When ZnBe4Se5 (I-4, No. 82) is calculated with r2SCAN, the bulk modulus is 76 GPa.
We ran r2SCAN+rVV10 on Ag4CuI5 (C2/m, No. 12) and found that its bulk modulus is 20 GPa.
When Ti4Zn2N (Fd-3m) is calculated with r2SCAN, the bulk modulus is 156 GPa.
When CaAg2O4 (I41/a, No. 88) is calculated with r2SCAN, the bulk modulus is 111 GPa.
When Si2Te3 (P-31m, No. 162) is calculated with r2SCAN+rVV10, the bulk modulus is 32 GPa.
When Cs3Rb6Tl3Re12Te29Se (R3, No. 146) is calculated with r2SCAN+rVV10, the bulk modulus is 18 GPa.
We ran r2SCAN on Mn11Ge9N20 (I-4) and found that its bulk modulus is 166 GPa.
When Ca3Pt2Ga2 (Pbcm, No. 57) is calculated with r2SCAN, the bulk modulus is 68 GPa.
When Mg3Al2B10 (P6/mmm) is calculated with r2SCAN, the bulk modulus is 173 GPa.
When Y2WO6 (P2/c, No. 13) is calculated with r2SCAN, the bulk modulus is 165 GPa.
We ran r2SCAN+U on LaCr3O6 (Cmcm, No. 63) and found that its bulk modulus is 140 GPa.
When Cs2NaErF6 (Fm-3m, No. 225) is calculated with r2SCAN, the bulk modulus is 39 GPa.
When ZnNi2O4 (I41/a, No. 88) is calculated with r2SCAN+U, the bulk modulus is 190 GPa.
We ran r2SCAN on Hf2CoCuSn2 (P-4m2, No. 115) and found that its bulk modulus is 131 GPa.
We ran r2SCAN+rVV10 on LiCuAsP3 (Pc, No. 7) and found that its bulk modulus is 61 GPa.
We ran PBEsol on Rb4NaGaP2 (Ibam) and found that its bulk modulus is 6 GPa.
When SrCoSiH (P4/nmm, No. 129) is calculated with r2SCAN, the bulk modulus is 68 GPa.
We ran r2SCAN on AlN (I-43d, No. 220) and found that its bulk modulus is 211 GPa. When AlN (wurtzite, P63mc) is measured, the bulk modulus is 210 GPa (300 K).
We ran r2SCAN+rVV10 on Cs3RbPb2Ge2 (C2, No. 5) and found that its bulk modulus is 13 GPa.
We ran r2SCAN on V2ReMn (P4/mmm, No. 123) and found that its bulk modulus is 168 GPa.
We ran r2SCAN on Sc21Zr6N26 (R-3m, No. 166) and found that its bulk modulus is 217 GPa.
When zinc-blende GaP (F-43m) is calculated with r2SCAN, the bulk modulus is 88 GPa. As measured, it has a bulk modulus of 89 GPa (cubic).
When Sr2Pb (Pnma, No. 62) is calculated with r2SCAN, the bulk modulus is 25 GPa.
We ran r2SCAN on h-WO3 (P63/mcm, No. 193) and found that its bulk modulus is 144 GPa. In the lab, WO3 (P21/c) shows a bulk modulus of 27 GPa.
We ran r2SCAN+U on Cs2CoO3 (Cmcm) and found that its bulk modulus is 36 GPa.
We ran r2SCAN on Cu2ZnSnSe2S2 (Fmm2, No. 42) and found that its bulk modulus is 70 GPa.
When ZnB4S7 (C2) is calculated with r2SCAN, the bulk modulus is 88 GPa.
When Li3AgIn4Se4S4 (R3m, No. 160) is calculated with r2SCAN+rVV10, the bulk modulus is 60 GPa.
When ZnNi(BO3)2 (R-3, No. 148) is calculated with r2SCAN, the bulk modulus is 180 GPa.
When LiInSe2 (Pna21, No. 33) is calculated with r2SCAN+rVV10, the bulk modulus is 35 GPa.
We ran r2SCAN+U on ZnNiMn2O6 (R3, No. 146) and found that its bulk modulus is 200 GPa.
When TcGe (P213) is calculated with r2SCAN, the bulk modulus is 209 GPa.